Computed values

| Formula | Case | Functional | Remark | Result |
|---|---|---|---|---|
| H-terminated Si(100)-(2×1), one H per surface dimer atom | reaction HfCpCl3 → Hf(C5H5)Cl2* + Cl* (opening one of the surface's Si-Si bonds; HfCpCl3 = trichloro(cyclopentadienyl)hafnium), cell footprint 1.18 nm², gas pressure set to 10 Pa | transition-state theory on ωB97M-V//r2SCAN+rVV10 | r2SCAN+rVV10 missed its lab check on sticking probabilities; with estimated vibrations | lg(k/s⁻¹) for the reaction starting from the adsorbed state, 250 °C -6.1 |
| bare hexagonal La2O3(0001) | reaction SiMe3(NMe2) → SiMe3* + NMe2* (dissociative adsorption), surface cell area 1.20 nm² | HSE06-D3(BJ)//r2SCAN+rVV10 | not checked against measurements | adsorption energy before reaction (negative if bound) -1.20 eV; E(product) − E(separated reactants) -1.53 eV; reaction energy ΔE, separated reactants → product, at the most favorable site found -1.55 eV |
| reaction Ir(C2H4)2(acac)* → Ir(CH3C(O)CC(CH3)O)(C2H4)2* + H* on Ir(211) | acac: acetylacetonate | harmonic transition-state theory on r2SCAN+rVV10//rev-vdW-DF2 | the same calculation in rev-vdW-DF2 missed its lab check on barriers; it probably has a faster way to split | log₁₀ of the forward rate constant kf (s⁻¹) at 200 °C 4.9; log₁₀ of the forward rate constant kf (s⁻¹) at 300 °C 6.6; log₁₀ of the forward rate constant kf (s⁻¹) at 400 °C 7.7; common logarithm of the rate constant of the back reaction in s⁻¹ per site, at 300 °C and unit coverages -10.5; log10 of the reactive uptake coefficient per gas-surface collision at T = 300 °C 0.0 |
| amorphous 5:1:3 indium-gallium-zinc oxide | O atom (bonded to 1 In, 1 Ga and 2 Zn; 2.97 Å from the defect) at interstitial H (charge +1; as a hydroxyl; nearest metals Zn at 2.3 Å, Zn at 2.6 Å, In at 2.6 Å, In at 2.6 Å and Ga at 2.8 Å) | LAK on r2SCAN geometries | such values missed their lab check; a learned potential made the glass | ¹⁷O C_Q -1.72 MHz |